DFT results

Within r2SCAN+rVV10, the Al(Cd) defect in wurtzite cadmium sulfide is found to have a Bader charge of the Al atom in charge state +1 of 2.36 e.